First-principles data

Mn2Ge in P63/mmc by PBEsol+DMFT → largest persistent d-electron local moment in the paramagnet 3.253 μB, highest instantaneous on-site magnetic moment of the d electrons 3.470 μB
barium calcium cadmium sulfide BaCaCdS3 in Cmcm by r2SCAN → atomic volume 26.1 Å^3/atom
Zr4Fe2Ni2Bi3Sb in C2 by HSE06 (remark: without LO-TO splitting) → top zone-centre optical mode 260 cm⁻¹
zinc tin oxide Zn3SnO in Pm-3m by HSE06 → calculated Eg 0.00 eV